Computed values

nickel germanide (001) [Pnma] covered by sodium(110) [Im3̄m] was studied in r2SCAN+rVV10, where its ideal work of separation equals 1.38 J m-2, its minimum interfacial distance equals 2.71 Å and its work function of Na minus that of NiGe equals -1.62 eV.